{"compound": "tetragonal InMnHf2(110) surface", "space_group": "P4/mmm, tetragonal", "system": "4.4 Å film", "method": "DFT (LDA)", "remark": "doubtful: it includes the strain energy of another functional's geometry", "surface energy [J/m2]": 1.95}
{"compound": "rhombohedral InSbSe2(11-20) surface", "space_group": "R-3m, rhombohedral", "system": "6.2 Å film", "method": "DFT (LDA)", "remark": "doubtful: it includes the strain energy of another functional's geometry", "surface energy [J/m2]": 0.57}
{"compound": "BaPt4In6", "space_group": "I-42m", "system": "(001) surface, 14.9 Å film", "method": "HSE12", "remark": "doubtful: it includes the strain energy of another functional's geometry", "surface energy [J/m2]": 1.18}
{"compound": "orthorhombic Mn2YPN(100) surface", "space_group": "Cmcm, orthorhombic", "system": "5.4 Å film", "method": "PET-OMat-S (machine-learned potential)", "surface energy [J/m2]": 1.81}